Simulation summary

ScHf3N4 (Pm-3m) | DFT-PBEsol | D_calc: 11.69 g/cm^3 | energy relative to competing phases: -1 meV atom⁻¹ | electronic DOS g(EF): 0.26 per eV per atom
NaNbO3 (R3c) | DFT-r2SCAN | D_calc: 4.55 g/cm^3 | energy relative to competing phases: -51 meV atom⁻¹ | cohesive energy per atom: 5.94 eV atom⁻¹ [measured: NaNbO3 (orthorhombic, Pbcm): density 4.55 g/cm³]
La5In2 (C2/c) | DFT-r2SCAN | D_calc: 6.54 g/cm^3 | energy relative to competing phases: 43 meV atom⁻¹ | cohesive energy per atom: 3.89 eV atom⁻¹ | electronic DOS g(EF): 1.04 per eV per atom
Ti3Cu4Al2 (P63/mcm) | DFT-r2SCAN | D_calc: 5.87 g/cm^3 | energy relative to competing phases: 83 meV atom⁻¹ | cohesive energy per atom: 4.33 eV atom⁻¹ | electronic DOS g(EF): 0.62 per eV per atom
Rh16W7PO48 (Fmmm), no spin | DFT-r2SCAN | D_calc: 8.11 g/cm^3 | cohesive energy per atom: 5.40 eV atom⁻¹ | electronic DOS g(EF): 0.223 per eV per atom
Ir31Ge (Pm-3m), spin polarization neglected | DFT-r2SCAN | D_calc: 22.02 g/cm^3 | cohesive energy per atom: 7.01 eV atom⁻¹ | electronic DOS g(EF): 0.87 per eV per atom
Sr7LuZr8(BO3)16 (P1) | r²SCAN0 | D_calc: 4.28 g/cm^3 | energy relative to competing phases: 39 meV atom⁻¹
Sc2GaAl (Fm-3m) | DFT-PBEsol | D_calc: 4.20 g/cm^3 | energy relative to competing phases: 26 meV atom⁻¹ | electronic DOS g(EF): 0.41 per eV per atom
Sc2Ni3Ge5 (Ibam), spin polarization neglected | DFT-r2SCAN | D_calc: 6.80 g/cm^3 | cohesive energy per atom: 4.64 eV atom⁻¹ | electronic DOS g(EF): 0.264 per eV per atom
Pr2LuBi3 (P-3m1) | r²SCAN+rVV10 | D_calc: 9.14 g/cm^3 | energy relative to competing phases: 8 meV atom⁻¹ | electronic DOS g(EF): 0.12 per eV per atom
GaGeSe (R-3m) | r²SCAN+rVV10 | D_calc: 5.09 g/cm^3 | energy relative to competing phases: 8 meV atom⁻¹ | cohesive energy per atom: 3.70 eV atom⁻¹
La2CoGaO6 (R-3) | r²SCAN+rVV10 | D_calc: 7.40 g/cm^3 | energy relative to competing phases: -2 meV atom⁻¹ | cohesive energy per atom: 6.17 eV atom⁻¹
zirconium monosilicide (Fm-3m) | DFT-r2SCAN | D_calc: 5.03 g/cm^3 | cohesive energy per atom: 5.92 eV atom⁻¹ | electronic DOS g(EF): 0.197 per eV per atom [measured: ZrSi (B27 orthorhombic, Pnma): density 5.56 g/cm³]
Sr3In11 (Immm) | r²SCAN+rVV10 | D_calc: 6.49 g/cm^3 | cohesive energy per atom: 2.92 eV atom⁻¹ | electronic DOS g(EF): 0.35 per eV per atom
ThPt2Zn4 (I4/mmm) | DFT-r2SCAN | D_calc: 12.61 g/cm^3 | energy relative to competing phases: 220 meV atom⁻¹ | cohesive energy per atom: 3.82 eV atom⁻¹ | electronic DOS g(EF): 0.37 per eV per atom
yttrium tungstate (C2/c) | DFT-r2SCAN | D_calc: 6.68 g/cm^3 | energy relative to competing phases: -19 meV atom⁻¹ | cohesive energy per atom: 6.76 eV atom⁻¹ [measured: Y2W3O12 (Pbcn): density 4.4 g/cm³]
Ca2LaIr (Cmcm) | DFT-r2SCAN | D_calc: 5.39 g/cm^3 | energy relative to competing phases: -10 meV atom⁻¹ | cohesive energy per atom: 4.25 eV atom⁻¹ | electronic DOS g(EF): 0.47 per eV per atom
HfZr5N4 (C2/m) | DFT-r2SCAN | D_calc: 7.93 g/cm^3 | energy relative to competing phases: 52 meV atom⁻¹ | cohesive energy per atom: 6.96 eV atom⁻¹ | electronic DOS g(EF): 0.48 per eV per atom
spinel MgRh2O4 | DFT-r2SCAN | D_calc: 6.26 g/cm^3 | energy relative to competing phases: -7 meV atom⁻¹ | cohesive energy per atom: 4.91 eV atom⁻¹
TiSnO4 (Cmmm) | DFT-r2SCAN | D_calc: 5.67 g/cm^3 | energy relative to competing phases: 25 meV atom⁻¹ | cohesive energy per atom: 5.79 eV atom⁻¹
AgSbSe (C2/m) | r²SCAN+rVV10 | D_calc: 6.80 g/cm^3 | energy relative to competing phases: 96 meV atom⁻¹ | cohesive energy per atom: 2.95 eV atom⁻¹ | electronic DOS g(EF): 0.13 per eV per atom
CoGa7Al24N32 (Cm) | DFT-r2SCAN | D_calc: 4.00 g/cm^3 | energy relative to competing phases: 27 meV atom⁻¹ | cohesive energy per atom: 5.46 eV atom⁻¹
Y2SiTe (R-3m) | DFT-r2SCAN | D_calc: 5.02 g/cm^3 | energy relative to competing phases: 10 meV atom⁻¹ | cohesive energy per atom: 5.10 eV atom⁻¹ | electronic DOS g(EF): 0.11 per eV per atom
Sr3GaGe3 (C2/m) | r²SCAN+rVV10 | D_calc: 4.94 g/cm^3 | energy relative to competing phases: 50 meV atom⁻¹ | cohesive energy per atom: 3.66 eV atom⁻¹ | electronic DOS g(EF): 0.24 per eV per atom
BaNdGaO4 (P212121) | DFT-HSE06 | D_calc: 6.66 g/cm^3 | energy relative to competing phases: 9 meV atom⁻¹
Zr3TiN (C2/m) | DFT-PBEsol | D_calc: 6.31 g/cm^3 | energy relative to competing phases: 70 meV atom⁻¹ | electronic DOS g(EF): 1.07 per eV per atom
Ba8Sr7Bi8In8RhO48 (P1) | B3LYP | D_calc: 7.04 g/cm^3 | energy relative to competing phases: 53 meV atom⁻¹
SmTl2 (Cmmm) | DFT-r2SCAN | D_calc: 11.22 g/cm^3 | energy relative to competing phases: 19 meV atom⁻¹ | electronic DOS g(EF): 0.52 per eV per atom
Cu3SiTe4 (I-42m) | r²SCAN+rVV10 | D_calc: 5.99 g/cm^3 | energy relative to competing phases: -9 meV atom⁻¹ | cohesive energy per atom: 3.52 eV atom⁻¹ | electronic DOS g(EF): 0.48 per eV per atom
Sr3MgSn3 (Pmmn) | DFT-r2SCAN | D_calc: 4.64 g/cm^3 | energy relative to competing phases: 13 meV atom⁻¹ | cohesive energy per atom: 3.14 eV atom⁻¹ | electronic DOS g(EF): 0.31 per eV per atom
CaNi3ZnAl (P-6m2) | DFT-r2SCAN | D_calc: 5.79 g/cm^3 | energy relative to competing phases: 32 meV atom⁻¹ | cohesive energy per atom: 3.87 eV atom⁻¹ | electronic DOS g(EF): 0.49 per eV per atom
NdCu2Sn2 (C2/m) | r²SCAN+rVV10 | D_calc: 8.17 g/cm^3 | energy relative to competing phases: -23 meV atom⁻¹ | electronic DOS g(EF): 0.25 per eV per atom